DFT results

ScHf2Si2 (P4/mbm)
functional: MACE-MPA-0 (machine-learned potential)
polycrystalline shear modulus in the Voigt-Reuss-Hill approximation: 88.57 GPa
isotropic Young's modulus in the Voigt–Reuss–Hill (VRH) scheme: 212.9 GPa
stiffness matrix element C11: 236.6 GPa
stiffness matrix element C12: 51.84 GPa
stiffness matrix element C13: 81.38 GPa
stiffness matrix element C33: 171.8 GPa

wolframite-type InVO4 (P2/c), Hg substituting for In, 1 in 4
functional: r²SCAN
ΔE_sub: 5.11 eV

SrCo2Sb2 (I4/mmm), (101) surface, 4.0 Å film
functional: GGA-PBEsol
γ_surf: 0.89 J m⁻²

SrCaNCl (R3m), (11-20) surface, 3.7 Å film
functional: HISS
ionization energy: 3.25 eV

TiRh4Al5 (P4/mmm), (110) surface, 6.3 Å film
functional: HSE
remark: doubtful: it includes the strain energy of another functional's geometry
γ_surf: 2.07 J m⁻²

Rb2NbVO2I8 (P-1)
functional: SCAN+rVV10
remark: doubtful: it includes the strain energy of another functional's geometry
formation energy from the elements: -1.43 eV atom⁻¹

Si2CGe (Pm), neutral Va_Si (site 8 of 8), pure-element reservoirs, 32-atom supercell
functional: r²SCAN
remark: doubtful
E_form: 1.62 eV

Ti4RhPd (P4/mmm), neutral Rh-on-Ti antisite (next to 4 Pd, 1 Rh and 9 Ti), 54-atom cell
functional: GGA-PBEsol
electronic density of states near the Fermi level (within about 0.4 eV): 0.764 states/eV per atom

AlGaSSe2 (Cc)
functional: PET-MAD-S 1.6 (machine-learned potential)
formation energy from the elements: -0.92 eV atom⁻¹

Co2Si (Pnma), Au_Co (site 2 of 2), sublattice concentration 1/16
functional: GGA-PBEsol
electronic density of states near the Fermi level (within about 0.4 eV): 0.921 states/eV per atom
electron spin polarization in an energy window around EF: -10.22 %
total spin moment per cell: 4.68 Bohr magnetons
highest spin magnetic moment among all atomic sites: 0.473 Bohr magnetons

CrPt5 (Cmmm)
functional: r²SCAN
a-axis length: 3.890 Å
b-axis lattice constant: 11.77 Å
c-axis lattice parameter: 3.927 Å
density: 18.99 g cm⁻³
mean nearest-neighbour (NN) spacing: 2.725 Å
minimum nearest-neighbour distance: 2.708 Å

Ti2Pt3 (Cmcm), (001) slab, film thickness 9.2 Å
functional: SG4
electronic density of states near the Fermi level (within about 0.2 eV): 0.680 states/eV per atom

paraelectric SbSI (Pnma), P substituting for Sb, 1 in 8
functional: r2SCAN+D4
ΔE_sub: 0.77 eV

TiPdPb (F-43m), Ga_Pb, sublattice concentration 1/8
functional: OFR2
remark: doubtful
total spin moment per cell: 0.406 Bohr magnetons
highest spin magnetic moment among all atomic sites: 0.073 Bohr magnetons

Ta3TiVC5 (R3m), Hf_Ta (site 3 of 3), sublattice concentration 1/12
functional: r²SCAN
a-axis length: 3.115 Å
c-axis lattice parameter: 37.78 Å
⟨d⟩ from the doped site to its 6 NNs: 2.252 Å
lattice volume change on a per-atom basis: 0.621 %

InGa4P4As (R3m)
functional: r2SCAN+rVV10
hole effective mass (harmonic mean over directions): 0.224 m_e

YScO3 (R-3), neutral Sc interstitial, 40-atom cell, from the pure elements
functional: GGA-PBEsol
E_form: 1.92 eV

CaPd4Ga2Al (R-3m), (10-10) slab, film thickness 3.7 Å
functional: HSEsol
remark: doubtful: it includes the strain energy of another functional's geometry
γ_surf: 1.35 J m⁻²

Zr2Mn3Ge4 (Fmmm)
functional: GGA-PBEsol
calculated electronic band gap: 0.00 eV

D022 TaAl3, Hg_Al (site 1 of 2), sublattice concentration 1/27
functional: SevenNet-l3i5 (machine-learned potential)
ΔE_sub: 1.44 eV

PbCdSeTe (P1), neutral Te interstitial, 36-atom cell, from the pure elements
functional: r2SCAN-L
remark: doubtful: it includes the strain energy of another functional's geometry
E_form: 0.58 eV

Co4Ni3 (Immm)
functional: PET-OMat-S (machine-learned potential)
lowest zone-center optical phonon frequency (negative if imaginary): 83.32 1/cm

Cd5STe4 (Cm), neutral Cu_i, 30-atom simulation cell
functional: r²SCAN
largest atomic shift in the host crystal: 0.204 Å

Ti2NbTe6 (C2/m)
functional: rVV10
average volume per atom: 28.7 Å³/atom